Q: What does transition-state theory on optB88-vdW//r²SCAN+rVV10 give for the reaction O-H* + Hf(NMe2)4 → O-Hf(NMe2)3* + HNMe2 (Hf(NMe2)4 = tetrakis(dimethylamido)hafnium) at a full inhibitor layer of butyltrihydroxysilane (bound by Si(nBu)(OH)3 + H* → SiC4H11O2* + H2O; 2.8 per nm²), less one molecule per cell, on a-SiO2 with an OH site density of 4.1 sites/nm² (1.45 nm² cell, gas at 10 Pa) (remark: not checked against measurements; from a constrained structure, not a true saddle; one patch of a glass that a learned potential made; the slab has a lower form; with estimated vibrations)?
A: The log10(k_rev/s⁻¹) at 250 °C is 3.0 and the base-10 logarithm of the reactive sticking coefficient, 250 °C is 0.0.

Q: What does transition-state theory on HSE06-D3(BJ)//r²SCAN+rVV10 give for the reaction NMe3 → C3H9N* (in which the surface's N-Si bond parts; NMe3 = trimethylamine) on amorphous Si3N4 with 4.3 NH2 and 4.3 NH per nm² (1.16 nm² cell, gas at 10 Pa) (remark: r2SCAN+rVV10 missed its lab check on sticking probabilities; its edge-sharing tetrahedra may be unusually reactive; one patch of a glass that a learned potential made; other bonds change too; the slab has a lower form)?
A: The log10(k_rev/s⁻¹) at 250 °C is 2.9.

Task: estimate the transition-state theory on rev-vdW-DF2//r²SCAN+rVV10 result for the reaction MoCp2H2 → C10H11Mo* + H* (by C-H scission; MoCp2H2 = bis(cyclopentadienyl)dihydridomolybdenum) on bare Ru(0001) slab (1.01 nm² cell, gas at 10 Pa) (remark: this method missed its lab check on sticking probabilities; crowded by its periodic images).
Answer: log10(k_rev/s⁻¹) at 250 °C 7.8 and base-10 logarithm of the reactive sticking coefficient, 250 °C 0.0

Q: What does transition-state theory on rev-vdW-DF2//r²SCAN+rVV10 give for the reaction C6H4N3* + H2 → benzotriazole + H* at a full inhibitor layer of benzotriazole (bound by benzotriazole + OH* → C6H4N3* + H2O; 3.6 per nm²) on a-Al2O3 with an OH site density of 7.2 sites/nm² (1.11 nm² cell, gas at 10 Pa) (remark: r2SCAN+rVV10 missed its lab check on layers' densities and losses; one patch of a glass that a learned potential made; other bonds change too; the slab has a lower form)?
A: The log10(k_rev/s⁻¹) at 250 °C is 4.8, the Arrhenius activation energy of the gaseous product's desorption step, 250 °C is 1.17 eV, the log10 of the desorption rate constant of the gaseous product in s⁻¹ at 250 °C is 6.8 and the base-10 logarithm of the reactive sticking coefficient, 250 °C is -18.4.

Q: What does transition-state theory on optB88-vdW//r²SCAN+rVV10 give for the reaction Ru(cymene)(chd) → RuC16H20* + H* + H* (in which further bonds part too; Ru(cymene)(chd) = (1,3-cyclohexadiene)(p-cymene)ruthenium) on bare W(110) slab (1.13 nm² cell, gas at 10 Pa) (remark: r2SCAN+rVV10 missed its lab check on sticking probabilities; from a constrained structure, not a true saddle; other bonds change too; with estimated vibrations)?
A: The log10(k_rev/s⁻¹) at 250 °C is -18.0.

Task: estimate the transition-state theory on optB88-vdW//r²SCAN+rVV10 result for the reaction Mo(C6H6)2 → C12H11Mo* + H* (by C-H scission, on the surface's metal atoms) at a full inhibitor layer of bis(dimethylamino)dimethylsilane (bound by SiMe2(NMe2)2 → SiC4H12N* + C2H6N*; 1.1 per nm²) on bare TiN(100) slab (1.78 nm² cell, gas at 10 Pa) (remark: not checked against measurements; from a constrained structure, not a true saddle; with estimated vibrations).
Answer: log10(k_rev/s⁻¹) at 250 °C 10.1

Task: estimate the transition-state theory on ωB97M-V//r²SCAN+rVV10 result for the reaction [C6H5S]* + HfCl4 → Cl* + [C6H5S]HfCl3 at a full inhibitor layer of benzenethiol (bound by PhSH + OH* → C6H5S* + H2O; 4.2 per nm²), less one molecule per cell, on a-HfO2 with an OH site density of 6.7 sites/nm² (1.19 nm² cell, gas at 10 Pa) (remark: not checked against measurements; from a constrained structure, not a true saddle; in the adsorbed product the ligand only bridges to the surface; one patch of a glass that a learned potential made; the products lie above the transition state; with estimated vibrations).
Answer: log10(k_rev/s⁻¹) at 250 °C 10.7

Task: estimate the transition-state theory on rev-vdW-DF2//r²SCAN+rVV10 result for the reaction HfCp(NMe2)3 → C11H22HfN3* + H* (by C-H scission; HfCp(NMe2)3 = (cyclopentadienyl)tris(dimethylamido)hafnium) at a full inhibitor layer of trichloro(propyl)silane (bound by Si(nPr)Cl3 → SiC3H7Cl2* + Cl*; 2.0 per nm²) on bare Cu(111) slab (1.48 nm² cell, gas at 10 Pa) (remark: not checked against measurements; a product has no bond to the surface, and might desorb; the inhibitors move aside, over an unknown barrier; with estimated vibrations).
Answer: log10(k_rev/s⁻¹) at 250 °C 8.2

Q: What does transition-state theory on optB88-vdW//r²SCAN+rVV10 give for the reaction Ru(EtCp)2 → C14H17Ru* + H* (by C-H scission; Ru(EtCp)2 = bis(ethylcyclopentadienyl)ruthenium) at a full inhibitor layer of aniline (bound by aniline → C6H6N* + ½ H2; 3.4 per nm²) on bare WC(0001), ending in W (0.88 nm² cell, gas at 10 Pa) (remark: not checked against measurements; an unconfirmed saddle; other bonds change too; with estimated vibrations)?
A: The log10(k_rev/s⁻¹) at 250 °C is 7.5 and the base-10 logarithm of the reactive sticking coefficient, 250 °C is -7.7.

Q: What does transition-state theory on HSE06-D3(BJ)//r²SCAN+rVV10 give for the reaction RuO4 → RuO3* + O* (with further changes of bonds, opening one of the surface's Si-Si bonds, with one of its O inserted into a bond of the surface) on H-capped silicon (100)-(2×1) surface, one H on each atom of the dimers (1.18 nm² cell, gas at 10 Pa) (remark: r2SCAN+rVV10 missed its lab check on sticking probabilities; a higher saddle may lie on the way; a lower, reacted state exists; a spin crossing wasn't calculated; a structure isn't fully relaxed; an unconfirmed saddle; other bonds change too; the path was followed in a higher electronic state; with estimated vibrations)?
A: The log10(k_rev/s⁻¹) at 250 °C is 10.4 and the base-10 logarithm of the reactive sticking coefficient, 250 °C is 0.0.

Q: What does transition-state theory on r²SCAN+rVV10 give for the reaction O-H* + Hf(MeCp)2Me(OMe) → O-Hf(MeCp)2Me* + MeOH (Hf(MeCp)2Me(OMe) = methoxo(methyl)bis(methylcyclopentadienyl)hafnium) on hydroxylated m-ZrO2(-111), bridging OH coverage 4.5 nm⁻² (1.33 nm² cell, gas at 10 Pa) (remark: this method missed its lab check on sticking probabilities; a lower path may exist)?
A: The log10(k_rev/s⁻¹) at 250 °C is 5.6 and the base-10 logarithm of the reactive sticking coefficient, 250 °C is 0.0.

Q: What does transition-state theory on HSE06-D3(BJ)//r²SCAN+rVV10 give for the reaction [C6H6N]* + MoO2Cl2 → Cl* + [C6H6N]MoO2Cl at a full inhibitor layer of aniline (bound by aniline + OH* → C6H6N* + H2O; 4.3 per nm²), less one molecule per cell, on a-InGaZnO4 with an OH site density of 6.9 sites/nm² (1.16 nm² cell, gas at 10 Pa) (remark: not checked against measurements; an unconfirmed saddle; in the adsorbed product the ligand only bridges to the surface; one patch of a glass that a learned potential made; the slab has a lower form; with estimated vibrations)?
A: The log10(k_rev/s⁻¹) at 400 °C is 10.7.

Q: What does transition-state theory on r²SCAN+rVV10 give for the reaction C4H9S* + H2O → BuSH + OH* at a full inhibitor layer of butanethiol (bound by BuSH → C4H9S* + ½ H2; 5.9 per nm²) on bare Mo(110) slab (1.54 nm² cell, gas at 10 Pa) (remark: this method missed its lab check on layers' densities and losses; a higher saddle may lie on the way)?
A: The log10(k_rev/s⁻¹) at 250 °C is 11.5 and the base-10 logarithm of the reactive sticking coefficient, 250 °C is -13.0.

Task: estimate the transition-state theory on rev-vdW-DF2//r²SCAN+rVV10 result for the reaction MoCl5 → MoCl4* + Cl* at a full inhibitor layer of aniline (bound by aniline → C6H6N* + H*; 4.5 per nm²), less one molecule per cell, on pristine C54-TiSi2(001) (1.57 nm² cell, gas at 10 Pa) (remark: not checked against measurements; from a constrained structure, not a true saddle; its electronic state is in doubt; the inhibitors move aside, over an unknown barrier; the slab has a lower form; with estimated vibrations).
Answer: log10(k_rev/s⁻¹) at 400 °C 10.4